DFT results

Calculations on Na3Cr(PO4)2 (C2/m, No. 12) with r²SCAN+U yield a 3d-projected electron count per Cr site in the occupied bands of 4.0, a centroid of the occupied Cr 3d PDOS (E_VBM = 0) of -2.23 eV, a 3p-projected electron count per P site in the occupied bands of 1.1, a centroid of the occupied P 3p PDOS (E_VBM = 0) of -5.49 eV, a 2p-projected electron count per O site in the occupied bands of 5.1 and a centroid of the occupied O 2p PDOS (E_VBM = 0) of -3.23 eV.